First-principles data

When orthorhombic PdNiCs4SbP3 [Amm2] (temperature: 300) is calculated with DFT-PBEsol, the lattice thermal conductivity along the most conductive direction at room temperature from the Boltzmann transport equation with PBEsol is 0.30 W m-1 K-1, the orientation-averaged κph at room temperature with all elements monoisotopic, from PBEsol Boltzmann transport is 0.25 W m-1 K-1, the PBEsol-BTE ratio of four-phonon to total scattering for heat-transporting modes at room temperature is 25.5 %, the phonon mean free path at 50% cumulative lattice thermal conductivity at room temperature (BTE, PBEsol) is 3.5 nm, the κL along a at room temperature (PBEsol, phonon BTE) is 0.30 W m-1 K-1 and the BTE-calculated LTC parallel to the b axis at room temperature using the PBEsol functional is 0.29 W m-1 K-1.

We ran DFT-PBEsol on cubic CePd6O8 (cerium palladium oxide) [Fm-3m] (temperature: 300) and found that its lattice thermal conductivity along the most conductive direction at room temperature from the Boltzmann transport equation with PBEsol is 31.84 W m-1 K-1, its orientation-averaged κph at room temperature with all elements monoisotopic, from PBEsol Boltzmann transport is 35.61 W m-1 K-1, its PBEsol-BTE ratio of four-phonon to total scattering for heat-transporting modes at room temperature is 5.7 %, its phonon mean free path at 50% cumulative lattice thermal conductivity at room temperature (BTE, PBEsol) is 158.7 nm, its κL along a at room temperature (PBEsol, phonon BTE) is 31.84 W m-1 K-1 and its BTE-calculated LTC parallel to the b axis at room temperature using the PBEsol functional is 31.84 W m-1 K-1.

We ran DFT-PBEsol on rhombohedral Ga3In2O6N [R3m] (temperature: 300) and found that its lattice thermal conductivity along the most conductive direction at room temperature from the Boltzmann transport equation with PBEsol is 21.50 W m-1 K-1, its orientation-averaged κph at room temperature with all elements monoisotopic, from PBEsol Boltzmann transport is 18.92 W m-1 K-1, its PBEsol-BTE ratio of four-phonon to total scattering for heat-transporting modes at room temperature is 4.8 %, its phonon mean free path at 50% cumulative lattice thermal conductivity at room temperature (BTE, PBEsol) is 97.2 nm, its κL along a at room temperature (PBEsol, phonon BTE) is 21.50 W m-1 K-1 and its BTE-calculated LTC parallel to the b axis at room temperature using the PBEsol functional is 21.50 W m-1 K-1.